| Formula | Space group | Case | Theory | Result |
|---|---|---|---|---|
| Ba<sub>2</sub>NaPo<sub>4</sub>Tl | I-42m | - | r2SCAN+rVV10 | energy of formation -1.11 eV per atom |
| Cs<sub>3</sub>I<sub>5</sub>Zn | I4/mcm | - | r2SCAN+rVV10 | change of the mean refractive index with pressure 59.59 10⁻³ per GPa; largest stress-optic coefficient 11.6 per TPa; largest acousto-optic figure of merit for longitudinal sound 67.04 10⁻¹⁵ s³/kg; largest Brillouin figure n⁷p²/ρv 395 10⁻⁹ m² s/kg |
| CdClF | Pnma | - | r2SCAN+D4 | net moment 0.00 μB per atom |
| HoPbPd<sub>2</sub> | Fm-3m | - | a learned potential, Reuss's bound at 300 K, on a structure that the potential relaxed and DFT didn't | Reuss bulk modulus at 300 K by a learned potential 109.2 GPa |
| FS<sub>2</sub>SbSr | P2<sub>1</sub>/m | - | HSE06 | calculated band gap 0.78 eV |
| Ba<sub>3</sub>Bi<sub>2</sub>HRb | Imm2 | element: Ba | PET-MAD, harmonic (on a structure that the potential relaxed and DFT didn't) | lowest optical phonon at Γ (negative if imaginary) by a learned potential 40 cm⁻¹; highest phonon at Γ without the LO shift by a learned potential 875 cm⁻¹; lowest phonon among the waves that double the cell (negative if imaginary) by a learned potential 21 cm⁻¹; most imaginary phonon (negative, or 0 if there is none) by a learned potential 0 cm⁻¹; top of the phonon spectrum by a learned potential 941 cm⁻¹; mean phonon frequency by a learned potential 162 cm⁻¹ |
| F<sub>4</sub>Tl<sub>2</sub>Zn | I4/mmm | - | HSE06 | calculated band gap 4.79 eV |
| CsRu2As2 | I4/mmm | - | r2SCAN | mean absorption of a small sphere in water from 700 to 1350 nm 6.3 μm² per μm³; mean absorption of a small sphere in water from 400 to 700 nm 13.6 μm² per μm³ |